DFT results

Compound; Functional; d(Si–I) at the transition state for the bond being cleaved [angstrom]; Imaginary frequency of the transition state (magnitude, rigid slab) [cm^-1]; Q_ads^TS (Bader, net) [e]; Zero-point energy correction to the forward activation energy [eV]
SiI3CH2CHCH2(a) → SiI2CH2CHCH2(a) + I(a) on CoSi2(110)-Co/Si; rev-vdW-DF2; 2.56; 52; -1.19; -0.03